Formula, Symmetry, Functional, Lowest optical phonon frequency at Γ (imaginary shown as negative) [cm-1]
Hg2AlBiO6, "R3, #146", PBEsol, 51.58